## alpha-lithium nitride, C(N), +1% biaxial strain in the (0001) plane, 1/8 doping
DFT (LDA) results
net spin moment of the cell: 1 μB
largest spin moment on one atom: 0.572 μB

## MgCdZn2S4 [P3m1]
DFT-PBEsol results
formation energy: -0.91 eV/atom

## RuNiSi₄ [P4/mmm], (101)-oriented surface, 9.5 Å thick film
DFT (r2SCAN) results
work function: 5.12 eV

## SnGe [F-43m]
PET-OMat-S (machine-learned potential) results
volume: 30.0 Å³/atom

## Nb₂CN [Imm2], (100)-oriented surface, 4.5 Å thick film
SevenNet-0 (machine-learned potential) results
surface energy: 2.01 J/m2

## GeSb₂Se₄ [R3m]
DFT (LDA) results
remark: doubtful: it includes the strain energy of another functional's geometry
formation energy: -0.21 eV/atom

## ferroelectric orthorhombic zirconium dioxide, (100)-oriented surface, 7.9 Å thick film
MACE-MPA-0 (machine-learned potential) results
surface energy: 0.92 J/m2
experiment: ZrO2 (amorphous): mean surface energy 0.7 J/m² (surface enthalpy, derived from experimental data)

## Ta2O5 [Cmmm], (010) surface, 13.1 Å film
optB88-vdW results
electron affinity: 4.84 eV
experiment: Ta2O5 (phase not stated): electron affinity 3.3 eV

## TlI [Cmcm], sheet, 2 layers
HSE06@PBE results
ionization potential: 5.54 eV
experiment: TlI (Cmcm): ionisation energy 5.6 eV (p-type)

## α-quartz SiO2 [P3221], (0001) surface, 5.5 Å film
DFT (r2SCAN) results
mean distance to the nearest neighbour: 1.567 Å
distance between the film's outermost nuclei: 4.508 Å
shortest distance between two atoms: 1.514 Å

## Cd4ZnS3Se2 [R3m], Al substituting for Cd (site 2 of 4), 8.33% Al
WC results
calculated widest gap near the Fermi level: 0.395 eV
calculated gap between filled and empty levels: 0.000 eV

## GaBSb2 [R3m], (11-20) surface, 8.0 Å film
DFT-PBEsol results
mean distance to the nearest neighbour: 2.344 Å
distance between the film's outermost nuclei: 7.184 Å
shortest distance between two atoms: 2.233 Å

## ordered Bi₂Te₁.₅Se₁.₅, Te(Se)× (3-fold site) in a sheet, 20-atom supercell
PBE+D3(BJ) results
remark: doubtful
electron affinity: 4.72 eV

## PtSeTe [P-3m1], (10-10) surface, 10.2 Å film
DFT-PBE results
remark: doubtful: it includes the strain energy of another functional's geometry
surface energy: 0.45 J/m2

## SnSi₃CGe₃ [Cm]
DFT-PBEsol results
shortest distance between two atoms: 1.898 Å

## B2AsSb [R3m], Ge substituting for Sb, 1 in 7
DFT-PBEsol results
remark: doubtful: it includes the strain energy of another functional's geometry
substitution energy: -0.18 eV

## ordered Sn₀.₁₂₅Si₀.₃₇₅Ge₀.₅ [P1], Bi(Ge) (site 1 of 4), 1-in-16 replacement
DFT-PBEsol results
substitution energy: 1.22 eV

## NbWAl6 [P4/mmm], neutral Al vacancy (next to 8 Al and 4 W), 32-atom cell, from the pure elements
PET-OMAD-S (machine-learned potential) results
formation energy: 1.05 eV

## NaTlGeF₆ [F4̄3m], (110)-oriented surface, 8.8 Å thick film
DFT-PBEsol results
surface energy: 0.23 J/m2

## Cd3Hg2S4Se [R3m], (11-20) surface, 4.2 Å film
DFT-PBE results
electron affinity: 4.13 eV

## Sb₂Te₃ (antimony(III) telluride) [Pnma], two-dimensional (2D) nanosheet, layer number N = 1
PBE+D3(BJ) results
electron affinity: 4.01 eV

## LiAg₃I₄ [P4̄3m]
DFT-PBEsol results
lattice constant a: 6.441 Å
density: 5.208 g/cm³
mean distance to the nearest neighbour: 2.773 Å
mean distance from Li to its 4 nearest neighbours: 2.756 Å

## AgCu₂Sn [P6̄m2], (112̄0)-oriented surface, 4.1 Å thick film
DFT-PBEsol results
remark: doubtful
work function: 4.40 eV

## CoNiGeSi, (001)-oriented film, thickness t ≈ 9 Å (ordered-cell indices), Pt substitution at the outermost Co sites
DFT (LDA) results
calculated band gap: 0.00 eV

## fluorite-type niobium dihydride, F(H), 1-in-16 replacement
LAK results
density of states within about 0.4 eV of the Fermi level: 0.292 states/eV per atom

## KAgSb₂S₄ [C2]
DFT (r2SCAN) results
lattice constant a: 8.283 Å
lattice constant b: 9.339 Å
lattice constant c: 6.820 Å
density: 3.906 g/cm³
mean distance to the nearest neighbour: 2.538 Å
β of the conventional cell: 123.3 °

## Li4Br3Cl [Pm-3m]
DFT-PBE results
density: 3.143 g/cm³
mean distance to the nearest neighbour: 2.715 Å
lattice constant a: 5.429 Å
mean distance from Cl to its 6 nearest neighbours: 2.715 Å
mean distance from Br to its 6 nearest neighbours: 2.715 Å

## Ti2Si3C5 [P3m1], neutral Si vacancy (site 1 of 3), 30-atom cell, from the pure elements
MACE-MPA-0 (machine-learned potential) results
formation energy: 5.55 eV

## La2AuAgSb4 [P-4m2]
DFT-PBEsol results
density of states within about 0.4 eV of the Fermi level: 0.288 states/eV per atom

## beta-silicon nitride, C(N) (site 1 of 2), 1-in-16 replacement
PBE0 results
calculated gap between filled and empty levels: 2.690 eV
largest spin moment on one atom: 0.387 μB

## ordered Mg₀.₅Zn₀.₅O [P4/mmm], In(Mg), 1-in-8 replacement
DFT (r2SCAN) results
calculated widest gap near the Fermi level: 1.926 eV
calculated gap between filled and empty levels: 0.000 eV
experiment: Mg0.5Zn0.5O (alloy): band gap 4.5 eV (film)

## PtNi₂ [P3̄m1]
DFT-PBEsol results
density of states within about 0.4 eV of the Fermi level: 1.450 states/eV per atom
spin polarisation near the Fermi level: -60.76 %
largest spin moment on one atom: 0.737 μB